Simulation summary

compound, system, theory, remark, result
Co replacing Si at the coincidence-lattice interface between Ru(0001) and Si-terminated CoSi2(111), "one antisite atom per 0.86 nm², matched at 7:13 surface cells, rotated by 5.2°, Ru strained by 2% and 2%", GGA-PBEsol, "not checked against measurements; an idealized interface, with no sites tried inside the Ru; the antisite atom relaxes over 1 Å off that site", "segregation energy at the most stable site, relative to a substitutional site in bulk CoSi2 (negative = favorable segregation) -0.55 eV"
gaseous YF2⁺, "singlet, cation of: yttrium difluoride", ωB97X-D3(BJ), -, net Hirshfeld charge on the Y atom 1.57 e; Hirshfeld charge on each F atom -0.28 e